| compound | symmetry | theory | volume [Å³/atom] |
|---|---|---|---|
| La<sub>2</sub>Ge<sub>2</sub>S<sub>3</sub>OCl<sub>2</sub> | No. 6 | MACE-MPA-0 (machine-learned potential) | 30.5 |
| Ba2NiPdO6 | P-3m1 | GGA-PBEsol | 13.8 |
| Mg<sub>3</sub>Cd<sub>3</sub>Se<sub>5</sub>Te | No. 156 | PBEsol0+SOC | 27.8 |
| Ga<sub>4</sub>Bi<sub>3</sub>As | No. 160 | PET-OMAD-S (machine-learned potential) | 29.3 |